Computed values

We ran r2SCAN on ScPtBe (P63/mmc) and found that its magnetic moment is 0.00 μB/atom.
When InMnSb<sub>2</sub> (I-42d) is calculated with r2SCAN, the magnetic moment is 1.00 μB/atom.
We ran r2SCAN on Ni<sub>2</sub>Cs<sub>3</sub>O<sub>5</sub> (Cmmm) (remark: the magnetic order is undecided) and found that its magnetic moment is 0.30 μB/atom.
We ran r2SCAN+rVV10 on Sr<sub>5</sub>K<sub>2</sub>O<sub>6</sub> (R-3m) and found that its magnetic moment is 0.00 μB/atom.
We ran r2SCAN+U on Mn<sub>7</sub>La<sub>8</sub>CaO<sub>24</sub> (P-1) and found that its magnetic moment is 0.68 μB/atom.
When CuLi<sub>6</sub>Si<sub>2</sub> (P3m1) is calculated with PBE, the magnetic moment is 0.00 μB/atom.
We ran r2SCAN+rVV10 on MgCa<sub>2</sub>N<sub>2</sub> (I4/mmm) and found that its magnetic moment is 0.00 μB/atom.
When VFe<sub>4</sub>CuO<sub>8</sub> (C2/m) is calculated with r2SCAN+U, the magnetic moment is 0.14 μB/atom.
We ran r2SCAN+rVV10 on AgTaI6 (C2221) and found that its magnetic moment is 0.00 μB/atom.
When MoVF<sub>6</sub> (R-3) is calculated with r2SCAN+rVV10, the magnetic moment is 0.62 μB/atom.
When BeNb<sub>2</sub>Zr<sub>3</sub>Ge<sub>3</sub> (P6<sub>3</sub>/mcm) is calculated with r2SCAN, the magnetic moment is 0.00 μB/atom.
We ran r2SCAN on B2 nickel beryllide (remark: the magnetic order is undecided) and found that its magnetic moment is 0.04 μB/atom.
When Na-ordered P2-NaCo2O4 (Pmmn) is calculated with r2SCAN+U, the magnetic moment is 0.00 μB/atom.
We ran r2SCAN on RhRuScSb (F-43m) and found that its magnetic moment is 0.25 μB/atom.
We ran PBE on potassium dithioferrate (KFeS<sub>2</sub>) (C2/c) and found that its magnetic moment is 0.00 μB/atom.
We ran r2SCAN on Co3S4 (P-3m1) and found that its magnetic moment is 0.43 μB/atom.